Calculated properties

[r2SCAN] Y2Zn2Sn (space group P4/mbm): D(EF) with spin-orbit interaction = 0.31 per eV per atom
[r2SCAN] Sr2AuGa7 (space group P4mm): D(EF) with spin-orbit interaction = 0.28 per eV per atom